## trigonal ordered Ta₁.₅Nb₀.₅TiC₃ [No. 156]
r²SCAN-L results
mean density of states in a window of roughly ±0.4 eV centred on E_F: 0.331 states/eV per atom

## cubic ordered Hf₀.₅Zr₀.₅Cr₂ [No. 216], vanadium at the Cr position, 1-in-16 replacement
BEEF-vdW results
mean density of states in a window of roughly ±0.4 eV centred on E_F: 0.882 states/eV per atom